Simulation summary

* K2CoO3 in #63: r2SCAN net magnetization 0.00 μ_B/atom
* FeOsO4 in C2/m: r2SCAN+U net magnetization 0.00 μ_B/atom